compound	case	method	remark	oxygen-17 quadrupolar coupling C_Q [MHz]
low-density a-InGaZnO4 model with ρ = 5.53 g·cm⁻³	O atom (bonded to 4 In; 3.71 Å from the defect) at interstitial H (charge +1; as a hydroxyl; nearest metals In at 2.6 Å, Zn at 2.7 Å, In at 2.8 Å, Ga at 3.0 Å and In at 3.1 Å)	LAK on r2SCAN geometries	such values missed their lab check; a learned potential made the glass	1.55